Simulation summary

ordered AlP$_{0.25}$As$_{0.25}$Sb$_{0.5}$ (Amm2)
functional: DFT-r2SCAN
m$_h$* (harmonic average over directions): 0.243 m0
frequency of the highest optical mode at Γ in the computed cell: 374.5 cm^-1

TiP$_2$O$_6$F$_2$ (P$\bar{3}$)
functional: DFT (LDA)
remark: doubtful
m$_h$* (harmonic average over directions): 4.073 m0